Computed values

Q: What does PBEsol+D3(BJ) give for InB3Sb2As2 in Amm2 (-4.5% biaxial strain in the (001) plane, other dimensions held)?
A: The N(E) within ~0.2 eV of E$_{F}$ is 0.187 states/eV per atom.

Task: estimate the r2SCAN meta-GGA result for BIn$_{2}$LaNi$_{2}$ in P4/mmm.
Answer: N(E) within ~0.2 eV of E$_{F}$ 0.606 states/eV per atom

Task: estimate the HSE06 hybrid DFT result for AuZn2Al6 in P-62m.
Answer: N(E) within ~0.2 eV of E$_{F}$ 0.234 states/eV per atom

Task: estimate the DFT (PBEsol) result for Cu$_{2}$S$_{3}$SeSi in P1.
Answer: N(E) within ~0.2 eV of E$_{F}$ 0.766 states/eV per atom

Task: estimate the HISS result for GePd$_{5}$ in C2/m (at the lattice parameters of Cu$_{5}$Ge).
Answer: N(E) within ~0.2 eV of E$_{F}$ 0.385 states/eV per atom

Task: estimate the r2SCAN meta-GGA result for TiWRhAl3 in Amm2.
Answer: N(E) within ~0.2 eV of E$_{F}$ 0.551 states/eV per atom, isotropically averaged Drude plasma energy 3.118 eV and ρ$_{0λ}$ averaged over transport directions 18.72 10⁻¹⁶ Ω m²

Q: What does r²SCAN+D3(BJ) give for SrMgZnGa2 in I-4m2 (at 4 GPa)?
A: The N(E) within ~0.2 eV of E$_{F}$ is 0.369 states/eV per atom.

Q: What does r2SCAN meta-GGA give for CdNiRhTl in F$\bar{4}$3m?
A: The N(E) within ~0.2 eV of E$_{F}$ is 0.622 states/eV per atom and the mean magnitude of the group velocity on the Fermi surface is 4.497 10⁵ m/s.

Task: estimate the v2-sregTM result for Se$_{2}$SnTa in P$\bar{6}$m2 (under uniaxial strain of -2.25% in the [1$\bar{1}$00] direction, other dimensions fixed).
Answer: N(E) within ~0.2 eV of E$_{F}$ 0.392 states/eV per atom and mean magnitude of the group velocity on the Fermi surface 5.288 10⁵ m/s

Q: What does OFR2 give for CrFeCoSi in F-43m (remark: doubtful)?
A: The N(E) within ~0.2 eV of E$_{F}$ is 0.653 states/eV per atom, the mean magnitude of the group velocity on the Fermi surface is 1.932 10⁵ m/s, the near-E$_{F}$ spin polarization is 60.97 % and the maximum local spin moment is 2.505 μ_B.

Task: estimate the DFT (PBEsol) result for V2Al3 in C2/m (+2% uniaxial strain along [001], other dimensions held).
Answer: N(E) within ~0.2 eV of E$_{F}$ 0.423 states/eV per atom, strain energy E$_{s}$ 4.195 meV/atom and uniaxial stress σ (positive in tension) 4.628 GPa

Task: estimate the vdW-DF2 result for RbNaIn2Si2 in P4mm.
Answer: N(E) within ~0.2 eV of E$_{F}$ 0.293 states/eV per atom